Calculated properties

1. OH-terminated bixbyite In2O3(111) with a bridging OH density of 3.4 nm⁻², surface In atom (bonded to 5 O, and to S of the adsorbate; 1.4 Å below the adsorbate-free surface's top heavy atom; one of 2 alike) beside the adsorbed product of the step OH* + EtSH → SEt* + H2O, adsorbed at an areal density of 0.56/nm²: r²SCAN ΔSCF on r²SCAN+rVV10 geometries (remark: its lab check passed, but had no case like this; its calibration, in a metal, may not carry over; the product may have lower forms) In 3d5/2 XPS binding energy referred to the vacuum level of the surface before adsorption and calibrated to a single measured peak 448.38 eV